Crystal & Space group & Case & Functional & Remark & Isotropic ²⁷Al hyperfine coupling a [MHz] & Axial ²⁷Al hyperfine coupling b (A∥ = a + 2b) [MHz] \\
\hline
α-Al$_2$O$_3$ & R-3c & vacancy on the O sublattice (VO), charge -1, spin 1/2, about C1 symmetry, nucleus: Al with 5 O at 1.89 to 2.04 Å, with the most spin & DFT-HSE06 & this charge is never the stable one; the isotropic part lacks core polarization & 729 & 21.9 \\